Computed values

ordered ZnSe$_{0.5}$Te$_{0.25}$S$_{0.25}$ in Fmm2 by hybrid DFT (HSE06) → theoretical band gap 2.42 eV
w-boron monoarsenide by DFT (r2SCAN) → theoretical band gap 1.33 eV [measured: BAs (zincblende, F-43m): band gap 1.82 eV]
TeSeO$_{6}$ in P6/mmm, at the lattice parameters of WSeO$_{6}$ by DFT (LDA) → theoretical band gap 0.00 eV
Cd$_{2}$AsI in R3m by PBE0 → theoretical band gap 1.08 eV
ordered Ge$_{0.75}$Si$_{0.25}$ in P3m1 by RPBE+D3 → theoretical band gap 0.23 eV
scandium sesquioxide (Sc$_{2}$O$_{3}$) in C2/m by rev-vdW-DF2 → theoretical band gap 3.81 eV [measured: Sc2O3 (Ia-3): band gap 5.7 eV]
SiNb$_{2}$N$_{3}$ in P-3m1, (0001)-plane biaxial strain: -2.4% by DFT-PBE → theoretical band gap 0.00 eV
TiSiN$_{2}$O in P2$_{1}$, (001)-plane biaxial strain: +4.5% by hybrid DFT (HSE06) → theoretical band gap 3.52 eV